Mn$_{2}$GaPo (P4/nmm) / r²SCAN with spin-orbit coupling in second variation / r2SCAN orbital moment on the atom with the largest magnetic moment 0.057 Bohr magnetons
LaMnCoSi$_{2}$ (P4/nmm) / r²SCAN with spin-orbit coupling in second variation / r2SCAN orbital moment on the atom with the largest magnetic moment 0.007 Bohr magnetons
Bi$_{2}$Cr$_{4}$V$_{3}$Te$_{6}$ (P-3m1) / r²SCAN with spin-orbit coupling in second variation / r2SCAN orbital moment on the atom with the largest magnetic moment 0.014 Bohr magnetons
Fe5SiB2 (I4/mcm) / r²SCAN with spin-orbit coupling in second variation / r2SCAN orbital moment on the atom with the largest magnetic moment 0.040 Bohr magnetons